At the a collision-limit estimate on r²SCAN-D4//PBE0-D3(BJ) level, the gas-phase reaction SbCl2(SH) → SbCl2 + SH (remark: not checked against measurements) shows a log₁₀ of the upper-bound high-pressure-limit rate coefficient in s⁻¹ at 200 °C of -10.2, a log₁₀ of the upper-bound high-pressure-limit rate coefficient in s⁻¹ at 300 °C of -5.4 and a log₁₀ of the upper-bound high-pressure-limit rate coefficient in s⁻¹ at 400 °C of -2.0.
According to a collision-limit estimate on PBE0-D3(BJ), the gas-phase reaction ZnCl(NSi2H6) → ZnCl + NSi2H6 (NSi2H6: disilylamido) (remark: not checked against measurements) has a log₁₀ of the upper-bound high-pressure-limit rate coefficient in s⁻¹ at 200 °C of -21.0, a log₁₀ of the upper-bound high-pressure-limit rate coefficient in s⁻¹ at 300 °C of -14.0 and a log₁₀ of the upper-bound high-pressure-limit rate coefficient in s⁻¹ at 400 °C of -9.1.
According to a collision-limit estimate on ωB97M-V//PBE0-D3(BJ), the gas-phase reaction W(NH2)6 → W(NH2)5 + NH2 (remark: not checked against measurements) has a log₁₀ of the upper-bound high-pressure-limit rate coefficient in s⁻¹ at 200 °C of -2.2, a log₁₀ of the upper-bound high-pressure-limit rate coefficient in s⁻¹ at 300 °C of 1.7 and a log₁₀ of the upper-bound high-pressure-limit rate coefficient in s⁻¹ at 400 °C of 4.4.
At the a collision-limit estimate on ωB97M-V//PBE0-D3(BJ) level, the gas-phase reaction PdCl2(tmeda) → PdCl2 + tmeda (tmeda: tetramethylethylenediamine) (remark: not checked against measurements; unsure, as CCSD(T) disagrees; spin-orbit coupling is treated only roughly) shows a log₁₀ of the upper-bound high-pressure-limit rate coefficient in s⁻¹ at 200 °C of -14.8, a log₁₀ of the upper-bound high-pressure-limit rate coefficient in s⁻¹ at 300 °C of -8.7 and a log₁₀ of the upper-bound high-pressure-limit rate coefficient in s⁻¹ at 400 °C of -4.5.
According to a collision-limit estimate on r²SCAN-D4//PBE0-D3(BJ), the gas-phase reaction Ge(OMe)2 → Ge(OMe) + OMe (remark: not checked against measurements) has a log₁₀ of the upper-bound high-pressure-limit rate coefficient in s⁻¹ at 200 °C of -22.0, a log₁₀ of the upper-bound high-pressure-limit rate coefficient in s⁻¹ at 300 °C of -15.0 and a log₁₀ of the upper-bound high-pressure-limit rate coefficient in s⁻¹ at 400 °C of -10.0.
At the a collision-limit estimate on r²SCAN-D4//PBE0-D3(BJ) level, the gas-phase reaction GaMe2(OtBu) → GaMe(OtBu) + Me (remark: not checked against measurements) shows a log₁₀ of the upper-bound high-pressure-limit rate coefficient in s⁻¹ at 200 °C of -12.7, a log₁₀ of the upper-bound high-pressure-limit rate coefficient in s⁻¹ at 300 °C of -7.3 and a log₁₀ of the upper-bound high-pressure-limit rate coefficient in s⁻¹ at 400 °C of -3.5.
At the a collision-limit estimate on ωB97M-V//PBE0-D3(BJ) level, the gas-phase reaction [SrEt2]2 → 2 SrEt2 (remark: not checked against measurements) shows a log₁₀ of the upper-bound high-pressure-limit rate coefficient in s⁻¹ at 200 °C of -7.6, a log₁₀ of the upper-bound high-pressure-limit rate coefficient in s⁻¹ at 300 °C of -3.1 and a log₁₀ of the upper-bound high-pressure-limit rate coefficient in s⁻¹ at 400 °C of 0.1.
According to a collision-limit estimate on ωB97M-V//PBE0-D3(BJ), the gas-phase reaction SiF3(dmp) → SiF3 + dmp (dmp: 3-dimethylaminopropyl) (remark: not checked against measurements) has a log₁₀ of the upper-bound high-pressure-limit rate coefficient in s⁻¹ at 200 °C of -27.4, a log₁₀ of the upper-bound high-pressure-limit rate coefficient in s⁻¹ at 300 °C of -18.9 and a log₁₀ of the upper-bound high-pressure-limit rate coefficient in s⁻¹ at 400 °C of -13.0.
At the a collision-limit estimate on ωB97M-V//PBE0-D3(BJ) level, the gas-phase reaction MoBr4 → MoBr3 + Br (remark: not checked against measurements) shows a log₁₀ of the upper-bound high-pressure-limit rate coefficient in s⁻¹ at 200 °C of -10.9, a log₁₀ of the upper-bound high-pressure-limit rate coefficient in s⁻¹ at 300 °C of -6.0 and a log₁₀ of the upper-bound high-pressure-limit rate coefficient in s⁻¹ at 400 °C of -2.5.
At the a collision-limit estimate on ωB97M(2)//PBE0-D3(BJ) level, the gas-phase reaction [Sb(OH)3]2 → 2 Sb(OH)3 (remark: not checked against measurements; at the collision or kT/h limit) shows a log₁₀ of the upper-bound high-pressure-limit rate coefficient in s⁻¹ at 200 °C of 13.0.
At the a collision-limit estimate on PBE0-D3(BJ) level, the gas-phase reaction Sb(OEt)3 → Sb(OEt)2 + OEt (remark: not checked against measurements) shows a log₁₀ of the upper-bound high-pressure-limit rate coefficient in s⁻¹ at 200 °C of -13.2, a log₁₀ of the upper-bound high-pressure-limit rate coefficient in s⁻¹ at 300 °C of -7.5 and a log₁₀ of the upper-bound high-pressure-limit rate coefficient in s⁻¹ at 400 °C of -3.4.
At the a collision-limit estimate on PBE0-D3(BJ) level, the gas-phase reaction [ZnMe(SMe)]2 → 2 ZnMe(SMe) (remark: not checked against measurements) shows a log₁₀ of the upper-bound high-pressure-limit rate coefficient in s⁻¹ at 200 °C of 7.1, a log₁₀ of the upper-bound high-pressure-limit rate coefficient in s⁻¹ at 300 °C of 9.2 and a log₁₀ of the upper-bound high-pressure-limit rate coefficient in s⁻¹ at 400 °C of 10.7.
According to a collision-limit estimate on CCSD(T)//PBE0-D3(BJ), the gas-phase reaction TeH(SiH3) → TeH + SiH3 (remark: not checked against measurements; spin-orbit coupling is treated only roughly) has a log₁₀ of the upper-bound high-pressure-limit rate coefficient in s⁻¹ at 200 °C of -11.8, a log₁₀ of the upper-bound high-pressure-limit rate coefficient in s⁻¹ at 300 °C of -6.8 and a log₁₀ of the upper-bound high-pressure-limit rate coefficient in s⁻¹ at 400 °C of -3.4.
According to a collision-limit estimate on r²SCAN-D4//PBE0-D3(BJ), the gas-phase reaction [Ga(OtBu)3]2 → 2 Ga(OtBu)3 (remark: not checked against measurements) has a log₁₀ of the upper-bound high-pressure-limit rate coefficient in s⁻¹ at 200 °C of -0.5, a log₁₀ of the upper-bound high-pressure-limit rate coefficient in s⁻¹ at 300 °C of 3.2 and a log₁₀ of the upper-bound high-pressure-limit rate coefficient in s⁻¹ at 400 °C of 5.7.
According to a collision-limit estimate on CCSD(T)//PBE0-D3(BJ), the gas-phase reaction Cr(CO)5(PMe3) → Cr(CO)4(PMe3) + CO (remark: not checked against measurements; the program warned about an electronic state) has a log₁₀ of the upper-bound high-pressure-limit rate coefficient in s⁻¹ at 200 °C of -2.1, a log₁₀ of the upper-bound high-pressure-limit rate coefficient in s⁻¹ at 300 °C of 1.4 and a log₁₀ of the upper-bound high-pressure-limit rate coefficient in s⁻¹ at 400 °C of 3.8.
At the a collision-limit estimate on r²SCAN-D4//PBE0-D3(BJ) level, the gas-phase reaction Ba(hfac)2 → Ba(hfac) + hfac (hfac: hexafluoroacetylacetonato) (remark: not checked against measurements) shows a log₁₀ of the upper-bound high-pressure-limit rate coefficient in s⁻¹ at 200 °C of -29.8, a log₁₀ of the upper-bound high-pressure-limit rate coefficient in s⁻¹ at 300 °C of -21.0 and a log₁₀ of the upper-bound high-pressure-limit rate coefficient in s⁻¹ at 400 °C of -14.7.
According to a collision-limit estimate on ωB97M(2)//PBE0-D3(BJ), the gas-phase reaction RuCl → Ru + Cl (remark: not checked against measurements; spin-orbit coupling is treated only roughly) has a log₁₀ of the upper-bound high-pressure-limit rate coefficient in s⁻¹ at 200 °C of -23.4, a log₁₀ of the upper-bound high-pressure-limit rate coefficient in s⁻¹ at 300 °C of -16.7 and a log₁₀ of the upper-bound high-pressure-limit rate coefficient in s⁻¹ at 400 °C of -12.0.
At the a collision-limit estimate on CCSD(T)//PBE0-D3(BJ) level, the gas-phase reaction WCl2(NH2)4 → WCl(NH2)4 + Cl (remark: not checked against measurements) shows a log₁₀ of the upper-bound high-pressure-limit rate coefficient in s⁻¹ at 200 °C of -8.8, a log₁₀ of the upper-bound high-pressure-limit rate coefficient in s⁻¹ at 300 °C of -4.2 and a log₁₀ of the upper-bound high-pressure-limit rate coefficient in s⁻¹ at 400 °C of -0.9.
According to a collision-limit estimate on PBE0-D3(BJ), the gas-phase reaction Ba(iPr-amd)2 → Ba(iPr-amd) + iPr-amd (iPr-amd: N,N'-diisopropylacetamidinato) (remark: not checked against measurements) has a log₁₀ of the upper-bound high-pressure-limit rate coefficient in s⁻¹ at 200 °C of -19.5, a log₁₀ of the upper-bound high-pressure-limit rate coefficient in s⁻¹ at 300 °C of -12.2 and a log₁₀ of the upper-bound high-pressure-limit rate coefficient in s⁻¹ at 400 °C of -7.1.
According to a collision-limit estimate on r²SCAN-D4//PBE0-D3(BJ), the gas-phase reaction InPh3 → InPh2 + Ph (remark: not checked against measurements) has a log₁₀ of the upper-bound high-pressure-limit rate coefficient in s⁻¹ at 200 °C of -10.5, a log₁₀ of the upper-bound high-pressure-limit rate coefficient in s⁻¹ at 300 °C of -5.1 and a log₁₀ of the upper-bound high-pressure-limit rate coefficient in s⁻¹ at 400 °C of -1.3.
According to a collision-limit estimate on CCSD(T)//PBE0-D3(BJ), the gas-phase reaction LaCp2(iPr) → LaCp2 + iPr (remark: not checked against measurements; a large T1 diagnostic) has a log₁₀ of the upper-bound high-pressure-limit rate coefficient in s⁻¹ at 200 °C of -7.5, a log₁₀ of the upper-bound high-pressure-limit rate coefficient in s⁻¹ at 300 °C of -2.8 and a log₁₀ of the upper-bound high-pressure-limit rate coefficient in s⁻¹ at 400 °C of 0.6.
According to a collision-limit estimate on PBE0-D3(BJ), the gas-phase reaction [Cu(NEtMe)]2 → 2 Cu(NEtMe) (remark: not checked against measurements) has a log₁₀ of the upper-bound high-pressure-limit rate coefficient in s⁻¹ at 200 °C of -6.5, a log₁₀ of the upper-bound high-pressure-limit rate coefficient in s⁻¹ at 300 °C of -1.8 and a log₁₀ of the upper-bound high-pressure-limit rate coefficient in s⁻¹ at 400 °C of 1.5.
According to a collision-limit estimate on PBE0-D3(BJ), the gas-phase reaction GeH2(CO) → GeH2 + CO (remark: not checked against measurements) has a log₁₀ of the upper-bound high-pressure-limit rate coefficient in s⁻¹ at 200 °C of 6.4, a log₁₀ of the upper-bound high-pressure-limit rate coefficient in s⁻¹ at 300 °C of 8.1 and a log₁₀ of the upper-bound high-pressure-limit rate coefficient in s⁻¹ at 400 °C of 9.3.
According to a collision-limit estimate on ωB97M(2)//PBE0-D3(BJ), the gas-phase reaction IrCp(C4H6) → IrCp + butadiene (C4H6: butadiene) (remark: not checked against measurements) has a log₁₀ of the upper-bound high-pressure-limit rate coefficient in s⁻¹ at 200 °C of -33.5, a log₁₀ of the upper-bound high-pressure-limit rate coefficient in s⁻¹ at 300 °C of -24.0 and a log₁₀ of the upper-bound high-pressure-limit rate coefficient in s⁻¹ at 400 °C of -17.4.
According to a collision-limit estimate on r²SCAN-D4//PBE0-D3(BJ), the gas-phase reaction FeF → Fe + F (remark: not checked against measurements; a ground state's spin is unsure) has a log₁₀ of the upper-bound high-pressure-limit rate coefficient in s⁻¹ at 200 °C of -39.1, a log₁₀ of the upper-bound high-pressure-limit rate coefficient in s⁻¹ at 300 °C of -29.6 and a log₁₀ of the upper-bound high-pressure-limit rate coefficient in s⁻¹ at 400 °C of -23.0.
According to a collision-limit estimate on r²SCAN-D4//PBE0-D3(BJ), the gas-phase reaction [Mg(OMe)2]2 → 2 Mg(OMe)2 (remark: not checked against measurements) has a log₁₀ of the upper-bound high-pressure-limit rate coefficient in s⁻¹ at 200 °C of -14.5, a log₁₀ of the upper-bound high-pressure-limit rate coefficient in s⁻¹ at 300 °C of -9.2 and a log₁₀ of the upper-bound high-pressure-limit rate coefficient in s⁻¹ at 400 °C of -5.4.
According to a collision-limit estimate on ωB97M(2)//PBE0-D3(BJ), the gas-phase reaction Sc(acnac)3 → Sc(acnac)2 + acnac (acnac: 4-methylamino-3-penten-2-onato) (remark: not checked against measurements; the functionals disagree widely) has a log₁₀ of the upper-bound high-pressure-limit rate coefficient in s⁻¹ at 200 °C of -31.0, a log₁₀ of the upper-bound high-pressure-limit rate coefficient in s⁻¹ at 300 °C of -21.8 and a log₁₀ of the upper-bound high-pressure-limit rate coefficient in s⁻¹ at 400 °C of -15.3.
According to a collision-limit estimate on PBE0-D3(BJ), the gas-phase reaction BMe2(CH2Ph) → BMe2 + CH2Ph (remark: not checked against measurements) has a log₁₀ of the upper-bound high-pressure-limit rate coefficient in s⁻¹ at 200 °C of -20.7, a log₁₀ of the upper-bound high-pressure-limit rate coefficient in s⁻¹ at 300 °C of -13.6 and a log₁₀ of the upper-bound high-pressure-limit rate coefficient in s⁻¹ at 400 °C of -8.6.
According to a collision-limit estimate on ωB97M-V//PBE0-D3(BJ), the gas-phase reaction AlCl3(PH3) → AlCl3 + PH3 (remark: not checked against measurements) has a log₁₀ of the upper-bound high-pressure-limit rate coefficient in s⁻¹ at 200 °C of 9.1, a log₁₀ of the upper-bound high-pressure-limit rate coefficient in s⁻¹ at 300 °C of 10.5 and a log₁₀ of the upper-bound high-pressure-limit rate coefficient in s⁻¹ at 400 °C of 11.5.
At the a collision-limit estimate on ωB97M-V//PBE0-D3(BJ) level, the gas-phase reaction AlH2(OEt) → AlH2 + OEt (remark: not checked against measurements) shows a log₁₀ of the upper-bound high-pressure-limit rate coefficient in s⁻¹ at 200 °C of -34.8, a log₁₀ of the upper-bound high-pressure-limit rate coefficient in s⁻¹ at 300 °C of -25.5 and a log₁₀ of the upper-bound high-pressure-limit rate coefficient in s⁻¹ at 400 °C of -19.0.
At the a collision-limit estimate on r²SCAN-D4//PBE0-D3(BJ) level, the gas-phase reaction TaEt3 → TaEt2 + Et (remark: not checked against measurements; a ground state's spin is unsure) shows a log₁₀ of the upper-bound high-pressure-limit rate coefficient in s⁻¹ at 200 °C of -9.0, a log₁₀ of the upper-bound high-pressure-limit rate coefficient in s⁻¹ at 300 °C of -4.0 and a log₁₀ of the upper-bound high-pressure-limit rate coefficient in s⁻¹ at 400 °C of -0.5.
At the a collision-limit estimate on r²SCAN-D4//PBE0-D3(BJ) level, the gas-phase reaction ZnMe(NHtBu) → ZnMe + NHtBu (remark: not checked against measurements) shows a log₁₀ of the upper-bound high-pressure-limit rate coefficient in s⁻¹ at 200 °C of -15.8, a log₁₀ of the upper-bound high-pressure-limit rate coefficient in s⁻¹ at 300 °C of -9.8 and a log₁₀ of the upper-bound high-pressure-limit rate coefficient in s⁻¹ at 400 °C of -5.6.